Computed values

the first transition state in the aqueous cleavage of the Si-H bond of SiH2(OH)-H by F⁻, 3 further explicit waters, etchant at 1 mol/L, associative path; at this point: Si-F forms
functional: ωB97M-V/SMD//B3LYP-D4
Wiberg bond order between the central Si and the leaving H: 0.85
IAO-derived charge of the silicon center: 1.04 e
IAO charge on the leaving H: -0.25 e
Wiberg bond index of the forming Si–F bond: 0.18

amorphous phase of Y$_2$O$_3$, one N2 molecule, at one cell's bottleneck, centred 1.82 Å from the nearest atom of the undisturbed glass, closest contact N to O 2.18 Å
functional: r²SCAN+rVV10
remark: not checked against measurements; a learned potential made the glass; bonds of the glass change; the gas is partly an ion, which semilocal DFT favours; a lower path may be missing
energy barrier for permeation from the gas phase to the highest saddle point on the most favourable path through the glass: 3.25 eV
diffusion activation energy E$_D$ (maximum along the most favourable pathway through the glass, measured from the most stable site): 2.49 eV
ZPVE contribution to the permeation energy barrier: 0.07 eV

bulk ZnO (P63mc) in which cerium occupies 2.78% of the zinc positions (impurity density 1.2×10²¹ cm⁻³), periodic array of neutral dopants, at the undoped r2SCAN lattice, site symmetry m, no spin-orbit coupling
functional: HSE06 on r²SCAN geometries
remark: this method missed its lab check; another form is close in energy, and other methods may prefer it
E$_F$ − E$_V$: 3.655 eV
optical band gap widening: 1.272 eV
m*$_{opt}$ (electrons): 0.442 m0
intraband plasma frequency: 1.91 eV

bare bixbyite In2O3(111), surface In atom (bonded to 5 O, and to F of the adsorbate; 0.8 Å below the adsorbate-free surface's top heavy atom; one of 2 alike) beside reacted F2 (split into 2 × F (on In)), coverage 0.56 per nm²
functional: PBEsol ΔSCF on r²SCAN+rVV10 geometries
remark: its lab check passed, but had no case like this; its calibration, in a metal, may not carry over; other products may be lower
E$_B$(In 3d5/2) (adsorbate-free surface E$_{vac}$ = 0, calibrated to one experimental line): 449.27 eV

CoCl$_2$(10$\bar{1}$4) surface with one added formula unit of CoCl$_2$, reaction Co(CH3CN)* + 2 Cl* → CoCl2(CH3CN)(g) at the added Co atom (originally bonded to 4 Cl), 1.49 nm² cell
functional: r²SCAN+rVV10
remark: not checked against measurements
energy required for desorption of the etch product: 2.07 eV

tetragonal STO, ruthenium replacing titanium, net spin 2 μB at charge 0 and 1 μB at charge -1
functional: DD-r²SCAN
remark: depends on the cell's size; may include a distortion of the host itself
mass-weighted displacement ΔQ between charge states 0 and -1: 1.53 amu^½ Å
maximum atomic displacement between charge states 0 and -1: 0.09 Å

CH$_2$CHCH$_2$(ads) → CH$_2$CCH$_2$(ads) + H(ads) on the Pt(111) surface
functional: rev-vdW-DF2
remark: this method missed its lab check
forward activation barrier from the adsorbed reactant: 0.77 eV

rutile (titania), gold replacing titanium, net spin 0 μB at charge -1 and 1 μB at charge -2
functional: r²SCAN + one-dimensional multiphonon theory with HSE06 coupling
remark: depends on the cell's size; the host also self-traps holes; a lower state was found; other routes probably dominate; depends on where the coupling is taken; such values missed their lab check badly, and real capture can be far faster
direct nonradiative multiphonon hole capture cross section at T = 300 K, initial charge state -2: 9e-22 cm²